[GGA-PBEsol] VW4Si3 (space group I4/mcm): bulk modulus = 274 GPa
[mBEEF] AlBiS2(11-20) slab (space group R-3m, No. 166), 7.0-Å-thick slab: calculated band gap = 0.43 eV
[r²SCAN] KScSeTe (space group R3m, No. 160), neutral V_Te, supercell of 28 atoms: mean outward shift of the defect site's first shell of neighbours = 0.160 Å, largest shift of a host atom = 0.161 Å
[BEEF-vdW] ZrS (space group P4/nmm, No. 129): density of states within about 0.4 eV of the Fermi level = 0.627 states/eV per atom
[PET-OMAD-S (machine-learned potential)] BaAg2SiSTe3 (space group Cm, No. 8), Ga_Si, 1 in every 4 substituted: substitution energy = -0.25 eV
[GGA-PBEsol] LaRuCo2(11-20) slab (space group R3m, No. 160), 6.2-Å-thick slab: density of states within about 0.2 eV of the Fermi level = 1.334 states/eV per atom, spin polarisation near the Fermi level = -48.06 %, largest spin moment on one atom = 1.396 μB
[HSE] ordered SrAu2Sn0.5Ge1.5 (space group P-4m2, No. 115): calculated band gap = 0.00 eV
[LDA] Nb3In (space group Pm-3n), Au substituting for Nb, 1 in 24 (remark: doubtful: it includes the strain energy of another functional's geometry): substitution energy = -0.51 eV
[GGA-PBEsol] delafossite PdCoO2, Li_Co, 1 in every 7 substituted (remark: doubtful): net spin moment of the cell = 0.386 μB
[HISS] W2MoN3 (space group C2, No. 5), neutral V_N, supercell of 36 atoms: density of states within about 0.4 eV of the Fermi level = 0.385 states/eV per atom
[GGA-PBEsol] ZrGaSe(100) slab (space group P4/nmm, No. 129), 9.1-Å-thick slab: work function = 4.26 eV
[PET-OMat-S (machine-learned potential)] Mn10B4GaGe (space group I422, No. 97): shear modulus (Hill average) = 114.2 GPa, Young's modulus (Hill average) = 277.2 GPa, highest zone-centre vibration of the computed cell = 579.4 cm⁻¹, energy of mixing from Mn5B2Ga and Mn5B2Ge in the I4/mcm structure = -1.039 meV/atom, Poisson's ratio (Hill average) = 0.213, longitudinal speed of sound in a polycrystal = 6.528 km/s
[HSE] U2PtC2 (space group I4/mmm, No. 139): density of states within about 0.2 eV of the Fermi level = 0.540 states/eV per atom, spin polarisation near the Fermi level = 56.57 %, largest spin moment on one atom = 1.404 μB
[GGA-PBEsol] TiNbWN3 (space group P3m1, No. 156), neutral V_N (next to 3 Nb and 3 Ti), supercell of 24 atoms: density of states within about 0.4 eV of the Fermi level = 0.410 states/eV per atom
[HSE] K2CrOF5 (space group C2/c, No. 15), neutral V_K, 36-atom supercell, referenced to the pure elements (remark: doubtful: it includes the strain energy of another functional's geometry): defect formation energy = 7.08 eV
[GGA-PBEsol] ScRu3Sn2 (space group P-3m1), (10-10) surface, 3.9 Å film: work function = 3.17 eV
[r²SCAN] Ca3Mg4Y2 (space group P-3m1): volume = 30.7 Å³ per atom
[TM] BaCa2Br6 (space group P-31m), neutral Br vacancy, 27-atom cell: net spin moment of the cell = 1 μB, largest spin moment on one atom = 0.043 μB
[GFN1-xTB (tight binding)] Ga3PAs2 (space group Pm, No. 6): volume = 23.5 Å³ per atom
[AM05] Pt3Cu (space group R-3m, No. 166) (remark: doubtful: it includes the strain energy of another functional's geometry): energy of formation = -0.05 eV per atom
[PBEsol+DMFT] CrP4 (space group C2/c, No. 15): largest lasting moment of a d shell in the paramagnet = 0.181 μB, largest instantaneous moment of a d shell = 1.832 μB, mass enhancement of the quasiparticles = 1.230
[MACE-MPA-0+D3(BJ) (machine-learned potential)] KAg3ZrSe4 (space group P-43m, No. 215): volume = 29.3 Å³ per atom
[HSE] Na2AgTlF6 (space group R3, No. 146): calculated gap between filled and empty levels = 3.054 eV
[GGA-PBEsol] RbAg3Se2 (space group P-3m1), Cl substituting for Se, 1 in 12: net spin moment of the cell = 1 μB, largest spin moment on one atom = 0.161 μB
[r²SCAN] NbWSiC3 (space group P3m1, No. 156), neutral Nb_Si, supercell of 24 atoms: mean outward shift of the defect site's first shell of neighbours = 0.133 Å, largest shift of a host atom = 0.154 Å
[HSE] double perovskite Ca2CoTeO6: volume = 11.8 Å³ per atom
[GGA-PBEsol] marcasite-type RuN2, Li_Ru, 1 in every 8 substituted: density of states within about 0.4 eV of the Fermi level = 0.438 states/eV per atom
[r2SCAN+SOC] Sr2Au4AgSn3 (space group P-4m2, No. 115): density of states within about 0.4 eV of the Fermi level = 0.360 states/eV per atom
[r²SCAN] FeB(100) slab (space group Cmcm, No. 63), 8.5-Å-thick slab (remark: doubtful: it includes the strain energy of another functional's geometry): surface energy = 3.10 J/m²
[r²SCAN] CsLuTe2 (space group P63/mmc), (11-20) surface, 4.4 Å film: surface energy = 0.25 J/m²
[LDA] ordered CoGa0.25Al0.75 (space group Pmmm, No. 47), neutral V_Al (site 1 of 2), supercell of 32 atoms: density of states within about 0.4 eV of the Fermi level = 0.468 states/eV per atom
[r2SCAN+rVV10] Ta3Nb2Fe(010) slab (space group Cmmm, No. 65), 13.5-Å-thick slab: density of states within about 0.2 eV of the Fermi level = 1.114 states/eV per atom, spin polarisation near the Fermi level = 5.58 %, largest spin moment on one atom = 2.099 μB